DFT results

- Ba4GeP (space group P4/mmm), C substituting for P, 1 in 4: HSE12s N(E) within ~0.4 eV of EF 0.446 states/eV per atom
- AlB2-type zirconium boride, iron dopant on a zirconium site, 1 out of 8: PBEsol+SOC N(E) within ~0.4 eV of EF 0.190 states/eV per atom, net spin magnetic moment per cell 3.091 Bohr magnetons, maximum atom-resolved spin moment 2.680 Bohr magnetons, maximum magnitude of the site-projected orbital moment 0.074 Bohr magnetons
- gold tin antimonide (AuSn4Sb5) (space group Fmmm): r²SCAN+rVV10 N(E) within ~0.4 eV of EF 0.501 states/eV per atom
- PdCuZnAl (space group P4mm): PBEsol N(E) within ~0.4 eV of EF 0.273 states/eV per atom
- NiAs-type titanium(II) selenide (space group P63/mmc), zirconium dopant on a titanium site, 1 out of 18: PBEsol N(E) within ~0.4 eV of EF 0.602 states/eV per atom
- Ir-Co-Ni-Al compound IrCoNi2Al4 (space group R-3m), neutral cobalt-on-nickel antisite, 32 atoms/cell: r²SCAN+rVV10 N(E) within ~0.4 eV of EF 0.303 states/eV per atom, degree of spin polarisation around EF -4.52 %, net spin magnetic moment per cell 8.104 Bohr magnetons, maximum atom-resolved spin moment 1.266 Bohr magnetons
- zirconium iron aluminum silicide (Zr3FeAl3Si2) (space group P31m): LAK N(E) within ~0.4 eV of EF 0.567 states/eV per atom
- Ba-Cu-Ga compound Ba2CuGa7 (space group Cmm2), indium dopant on a gallium site (site 2 of 5), 1 out of 21: HSE06 (remark: doubtful) N(E) within ~0.4 eV of EF 0.296 states/eV per atom
- vanadium tungsten oxide (VW4O12) (space group I4/mmm), neutral oxygen-site vacancy (2-fold site), 34 atoms/cell: HSE06 N(E) within ~0.4 eV of EF 0.167 states/eV per atom, degree of spin polarisation around EF -10.87 %, net spin magnetic moment per cell 2.044 Bohr magnetons, maximum atom-resolved spin moment 1.756 Bohr magnetons
- Cu3Au-type PdCu3: mBEEF N(E) within ~0.4 eV of EF 0.370 states/eV per atom
- Ti-Ta-W compound TiTaW4 (space group Cmmm): r²SCAN+D3(BJ) N(E) within ~0.4 eV of EF 0.675 states/eV per atom
- rock-salt YS (space group Fm-3m), Cl substituting for S, 1 in 16: r²SCAN N(E) within ~0.4 eV of EF 0.457 states/eV per atom
- Y6AsSe5 (space group C2/m): HSE06 N(E) within ~0.4 eV of EF 0.373 states/eV per atom
- W-Mo-Ru-Co compound WMoRu3Co3 (space group P-6m2): HSE06 N(E) within ~0.4 eV of EF 0.451 states/eV per atom
- titanium zirconium tantalum selenide (TiZr2TaSe8) (space group C2/m), tellurium dopant on a selenium site (site 1 of 4), 1 out of 16: rVV10 N(E) within ~0.4 eV of EF 0.408 states/eV per atom
- Rh-Pt-Pd compound RhPt4Pd7 (space group P-3m1): vdW-DF3-opt1 N(E) within ~0.4 eV of EF 1.666 states/eV per atom
- Mo2V2S5Te3 (space group Cm), antimony dopant on a tellurium site (site 3 of 3), 1 out of 6: r²SCAN+D3(BJ)-ATM N(E) within ~0.4 eV of EF 0.473 states/eV per atom
- vanadium cobalt nickel silicide (V2CoNiSi2) (space group R-3m): PBEsol N(E) within ~0.4 eV of EF 0.915 states/eV per atom, degree of spin polarisation around EF 14.69 %, maximum atom-resolved spin moment 0.410 Bohr magnetons
- Mg-Hf-Fe compound MgHfFe4 (space group F-43m), neutral iron-on-hafnium antisite, 24 atoms/cell: optB86b-vdW N(E) within ~0.4 eV of EF 0.879 states/eV per atom, degree of spin polarisation around EF 2.46 %, net spin magnetic moment per cell 26.36 Bohr magnetons, maximum atom-resolved spin moment 2.557 Bohr magnetons
- Ta4B3Sn (space group P63/mmc), neutral tin-on-tantalum antisite (6-fold site), 48 atoms/cell: TASK N(E) within ~0.4 eV of EF 0.238 states/eV per atom
- Ta-Cr-Mn compound Ta4CrMn (space group Amm2): r²SCAN N(E) within ~0.4 eV of EF 0.868 states/eV per atom, Cr5Mn–Ta5Mn mixing energy (Cmmm endmembers as reference) -20.77 meV/atom
- lanthanum manganese zinc nitride (La2MnZnN) (space group P4/mmm), neutral lanthanum-site vacancy, 30 atoms/cell: PBEsol N(E) within ~0.4 eV of EF 0.726 states/eV per atom, net spin magnetic moment per cell 0.000 Bohr magnetons, maximum atom-resolved spin moment 2.356 Bohr magnetons
- Rh2In9 (space group P21/c), Pt substituting for Rh, 1 in 8: HISS N(E) within ~0.4 eV of EF 0.249 states/eV per atom
- tantalum niobium nitride (Ta2NbN3) (space group P63/mmc), neutral nitrogen-site vacancy (next to 6 Ta), 48 atoms/cell: SOGGA N(E) within ~0.4 eV of EF 0.307 states/eV per atom
- hafnium titanium telluride (Hf2TiTe6) (space group R-3), neutral tellurium-on-titanium antisite, 36 atoms/cell: r²SCAN+D3(BJ) N(E) within ~0.4 eV of EF 0.328 states/eV per atom
- calcium zinc gallium silicide (Ca2Zn3Ga4Si) (space group C222), mercury dopant on a gallium site (site 2 of 3), 1 out of 12: LDA N(E) within ~0.4 eV of EF 0.274 states/eV per atom
- strontium niobium oxide (Sr3Nb4O12) (space group Im-3), neutral niobium-site vacancy, 38 atoms/cell: r²SCAN+SOC N(E) within ~0.4 eV of EF 0.243 states/eV per atom
- Ca-Nb-Ru compound CaNb2Ru3 (space group P4/mmm), tungsten dopant on a niobium site, 1 out of 8: r²SCAN N(E) within ~0.4 eV of EF 0.774 states/eV per atom
- Mg-Mn-Pd compound Mg2MnPd3 (space group P-3m1): r²SCAN (remark: not the ground state) N(E) within ~0.4 eV of EF 0.400 states/eV per atom, degree of spin polarisation around EF -16.89 %, maximum atom-resolved spin moment 4.139 Bohr magnetons
- calcium aluminum oxide (Ca2AlO4) (space group I4/mmm): HSE06 N(E) within ~0.4 eV of EF 0.556 states/eV per atom
- Au-Cu-In-Sn compound Au2Cu3InSn6 (space group P-3m1), neutral tin-site vacancy (site 2 of 3), 36 atoms/cell: r²SCAN N(E) within ~0.4 eV of EF 0.380 states/eV per atom
- Ni-Zn-Al compound Ni2ZnAl2 (space group P-3m1), neutral nickel-site vacancy, 30 atoms/cell: SCAN+rVV10 N(E) within ~0.4 eV of EF 0.404 states/eV per atom